Calculated properties

We ran r²SCAN on face-centered cubic Cu(100) with a commensurate 1×1 adlayer of atomic oxygen (one atom per cell) (primitive surface cell) (remark: the layer's order was imposed) and found that its mean Cu-O bond length between added atoms and substrate is 1.85 Å.